Simulation summary

Task: estimate the result of a mean-field microkinetic model on r2SCAN+rVV10//rev-vdW-DF2 (worse than guessing on published processes) for thermal ALD of MoSi2 on Si-terminated hexagonal MoSi2(10-11) from Mo(C6H6)2, then SiH3CH3 (doses: 10 Pa for 2 s then 100 Pa for 10 s, with 5 s purges) (remark: this model missed its lab check; the model has no sink for the precursor's carbon, so any that stays limits growth; no growth of MoSi2; that may be false, as this functional puts deposition too far uphill; the lack of growth may be false, as a ligand can't leave in the model).
Answer: net Mo growth per cycle at 100 °C 0.00 atoms/nm² and net Si growth per cycle at 100 °C 0.00 atoms/nm²